DFT results

compound	case	method	remark	result
amorphous SiO2 film surface with an areal OH density of 4.1/nm²	RuO4 adsorbed on a full inhibitor layer of butanoic acid (bound by nPrCOOH + OH* → C4H7O2* + H2O; 3.4 per nm²), less one molecule per cell,, 1.45 nm² cell	optB88-vdW//r2SCAN+rVV10	not checked against measurements; one patch of a glass that a learned potential made; the slab has a lower form	molecular adsorption energy (negative if bound) -0.58 eV
InGaZnO4 (amorphous)	O atom (bonded to 3 In and 1 Zn; 3.52 Å from the defect) at an O vacancy (charge +2; the missing O was bonded to 1 In and 2 Ga; nearest metals Ga at 1.9 Å, Ga at 2.2 Å, In at 2.3 Å, Zn at 2.8 Å and Zn at 2.9 Å)	r2SCAN	such values missed their lab check; a learned potential made the glass; the sign means little, as η is near 1	quadrupole coupling C_Q of ¹⁷O -2.60 MHz; field-gradient asymmetry η 0.91